Calculated properties

We ran HSE06 on r2SCAN geometries on an O atom (bonded to 2 Ga and 1 Zn at 1.87 to 1.97 Å) in InGaZnO4 (amorphous, low density, 5.53 g/cm³) (defect-free, quenched sample 3) (remark: such values missed their lab check; a learned potential made the glass) and found that its C_Q(¹⁷O) is 4.94 MHz.